Simulation summary

When rhombohedral GeSe (space group R3m) is calculated with HSE06, the assured m*_DOS,h (HSE06) is 1.42 mₑ.

When CaCuO2 (space group Cmcm) is calculated with HSE06 (remark: without spin-orbit coupling), the assured m*_DOS,h (HSE06) is 3.08 mₑ.